Simulation summary

r2SCAN+U run on triclinic RuCoF6 in P-1 finished: magnetization M = 0.00 μ_B/atom
G0W0@HSE06 run on perovskite potassium magnesium hydride, start: HSE06 finished: lowest direct QP gap from one-shot GW starting from HSE06 = 7.64 eV, smallest vertical gap relative to the band gap E_g, both from HSE06-based G₀W₀ = 2.23 eV